Calculated properties

PBEsol on HSE06 geometries run on wurtzite gallium(III) nitride (space group P6₃mc, no. 186), substitutional Nb impurity at the Ga site (Nb_Ga), charge +1, spin 1/2, about C1 symmetry, nucleus: Ga with 4 N at 1.94 to 1.97 Å, 3.29 Å from the atom with the most spin (remark: the isotropic part lacks core polarization) finished: Fermi contact term for ⁶⁹Ga = 100 MHz, Ga-69 dipolar hyperfine constant A_dip (A∥ = A_iso + 2A_dip) = 4.54 MHz
r2SCAN on HSE06 geometries run on β-gallium(III) oxide, Zn-Mg pair (Zn_Ga–Mg_Ga), charge 0, spin 1, on the Ga site with 4 O at a mean 1.84 Å and the Ga site with 6 O at a mean 2.00 Å, about C1 symmetry, nucleus: Ga with 4 O at 1.81 to 1.90 Å, 4.81 Å from the atom with the most spin (remark: the ground state is unsure; the isotropic part lacks core polarization; in a test radical the isotropic part was over 25% off the all-electron value) finished: Fermi contact term for ⁶⁹Ga = -34.0 MHz, Ga-69 dipolar hyperfine constant A_dip (A∥ = A_iso + 2A_dip) = -0.59 MHz
DD-PBE0 on HSE06 geometries run on zinc blende gallium(III) arsenide (space group F4̄3m, no. 216), Si-O pair (Si_Ga–O_As), charge +1, spin 1/2, about C1 symmetry, nucleus: Ga with 4 As at 2.45 to 2.46 Å, 4.08 Å from the atom with the most spin (remark: this charge is never the stable one; the isotropic part lacks core polarization) finished: Fermi contact term for ⁶⁹Ga = 104 MHz, Ga-69 dipolar hyperfine constant A_dip (A∥ = A_iso + 2A_dip) = 4.98 MHz
DD-PBE0 on HSE06 geometries run on 3C-gallium(III) phosphide, vacancy-S pair (v_Ga–S_P), charge -1, spin 1/2, about Cs symmetry, nucleus: Ga with 4 P at 2.34 to 2.38 Å, 2.34 Å from the atom with the most spin, mean of 2 alike (remark: the isotropic part lacks core polarization) finished: Fermi contact term for ⁶⁹Ga = -29.5 MHz, Ga-69 dipolar hyperfine constant A_dip (A∥ = A_iso + 2A_dip) = 1.27 MHz